DFT results

At the r2SCAN+D3(BJ) level, Cd2Mg2S3Se3Zn2 in P1 (remark: doubtful: it includes the strain energy of another functional's geometry) shows a mixing energy relative to MgCdZnSe3 and MgCdZnS3 in the Cm structure of 1.548 meV/atom.